r²SCAN+U run on SrCaCrF7 (Pnma) finished: K/G = 2.48, longitudinal sound velocity = 5.39 km s⁻¹, transverse wave speed cT = 2.76 km s⁻¹, average sound speed v_avg = 3.09 km s⁻¹, Debye characteristic temperature = 380 K, minimum lattice thermal conductivity = 1.0 W m⁻¹ K⁻¹
DFT-r2SCAN run on Hf3Ti2In4 (C2/m) (remark: metallic, and in good metals electrons carry most of the heat) finished: K/G = 2.28, longitudinal sound velocity = 4.09 km s⁻¹, transverse wave speed cT = 2.15 km s⁻¹, average sound speed v_avg = 2.40 km s⁻¹, Debye characteristic temperature = 261 K, minimum lattice thermal conductivity = 0.62 W m⁻¹ K⁻¹
DFT-r2SCAN run on RhAgZn6 (Pmm2) (remark: metallic, and in good metals electrons carry most of the heat) finished: K/G = 2.76, longitudinal sound velocity = 4.53 km s⁻¹, transverse wave speed cT = 2.24 km s⁻¹, average sound speed v_avg = 2.51 km s⁻¹, Debye characteristic temperature = 310 K, minimum lattice thermal conductivity = 0.86 W m⁻¹ K⁻¹
DFT-r2SCAN run on La3Co4Si4 (I-43m) (remark: metallic, and in good metals electrons carry most of the heat) finished: K/G = 1.62, longitudinal sound velocity = 5.41 km s⁻¹, transverse wave speed cT = 3.15 km s⁻¹, average sound speed v_avg = 3.50 km s⁻¹, Debye characteristic temperature = 399 K, minimum lattice thermal conductivity = 0.96 W m⁻¹ K⁻¹
DFT-r2SCAN run on ZrTa2Mo (Immm) (remark: metallic, and in good metals electrons carry most of the heat) finished: K/G = 2.59, longitudinal sound velocity = 4.61 km s⁻¹, transverse wave speed cT = 2.33 km s⁻¹, average sound speed v_avg = 2.61 km s⁻¹, Debye characteristic temperature = 294 K, minimum lattice thermal conductivity = 0.74 W m⁻¹ K⁻¹
r²SCAN+U run on Ca2FeSbO6 (P21/c) finished: K/G = 1.88, longitudinal sound velocity = 7.60 km s⁻¹, transverse wave speed cT = 4.24 km s⁻¹, average sound speed v_avg = 4.72 km s⁻¹, Debye characteristic temperature = 620 K, minimum lattice thermal conductivity = 1.7 W m⁻¹ K⁻¹
DFT-r2SCAN run on Y3Zn3Ga (Imm2) (remark: metallic, and in good metals electrons carry most of the heat) finished: K/G = 1.75, longitudinal sound velocity = 4.58 km s⁻¹, transverse wave speed cT = 2.61 km s⁻¹, average sound speed v_avg = 2.90 km s⁻¹, Debye characteristic temperature = 308 K, minimum lattice thermal conductivity = 0.69 W m⁻¹ K⁻¹
DFT-r2SCAN run on La4Ir3Ge (Pmm2) (remark: metallic, and in good metals electrons carry most of the heat) finished: K/G = 4.41, longitudinal sound velocity = 3.34 km s⁻¹, transverse wave speed cT = 1.39 km s⁻¹, average sound speed v_avg = 1.57 km s⁻¹, Debye characteristic temperature = 161 K, minimum lattice thermal conductivity = 0.40 W m⁻¹ K⁻¹
DFT-r2SCAN run on BaIn2(P2O7)2 (C2/c) finished: K/G = 1.40, longitudinal sound velocity = 5.16 km s⁻¹, transverse wave speed cT = 3.12 km s⁻¹, average sound speed v_avg = 3.45 km s⁻¹, Debye characteristic temperature = 433 K, minimum lattice thermal conductivity = 1.1 W m⁻¹ K⁻¹
DFT-r2SCAN run on DyRh3Si2 (P6/mmm) (remark: metallic, and in good metals electrons carry most of the heat) finished: K/G = 1.74, longitudinal sound velocity = 6.07 km s⁻¹, transverse wave speed cT = 3.47 km s⁻¹, average sound speed v_avg = 3.85 km s⁻¹, Debye characteristic temperature = 457 K, minimum lattice thermal conductivity = 1.1 W m⁻¹ K⁻¹
DFT-r2SCAN run on CoSbSe (P2_13) finished: K/G = 1.30, longitudinal sound velocity = 5.29 km s⁻¹, transverse wave speed cT = 3.26 km s⁻¹, average sound speed v_avg = 3.60 km s⁻¹, Debye characteristic temperature = 408 K, minimum lattice thermal conductivity = 0.96 W m⁻¹ K⁻¹
DFT-r2SCAN run on NaPb2IO6 (P21/c) finished: K/G = 2.35, longitudinal sound velocity = 3.62 km s⁻¹, transverse wave speed cT = 1.89 km s⁻¹, average sound speed v_avg = 2.11 km s⁻¹, Debye characteristic temperature = 260 K, minimum lattice thermal conductivity = 0.70 W m⁻¹ K⁻¹
r²SCAN+rVV10 run on C12H28N6NiO6 (P-1) finished: K/G = 2.06, longitudinal sound velocity = 4.09 km s⁻¹, transverse wave speed cT = 2.22 km s⁻¹, average sound speed v_avg = 2.48 km s⁻¹, Debye characteristic temperature = 373 K, minimum lattice thermal conductivity = 1.2 W m⁻¹ K⁻¹
r²SCAN+U run on MgMn3CrO8 (Cm) finished: K/G = 2.14, longitudinal sound velocity = 7.26 km s⁻¹, transverse wave speed cT = 3.89 km s⁻¹, average sound speed v_avg = 4.35 km s⁻¹, Debye characteristic temperature = 583 K, minimum lattice thermal conductivity = 1.7 W m⁻¹ K⁻¹
DFT-r2SCAN run on Ca2CuSn2 (C2/m) (remark: metallic, and in good metals electrons carry most of the heat) finished: K/G = 1.52, longitudinal sound velocity = 4.41 km s⁻¹, transverse wave speed cT = 2.61 km s⁻¹, average sound speed v_avg = 2.89 km s⁻¹, Debye characteristic temperature = 293 K, minimum lattice thermal conductivity = 0.62 W m⁻¹ K⁻¹
r²SCAN+U run on Zn9Mn3(PO4)8 (P-1) finished: K/G = 2.66, longitudinal sound velocity = 5.56 km s⁻¹, transverse wave speed cT = 2.79 km s⁻¹, average sound speed v_avg = 3.13 km s⁻¹, Debye characteristic temperature = 400 K, minimum lattice thermal conductivity = 1.1 W m⁻¹ K⁻¹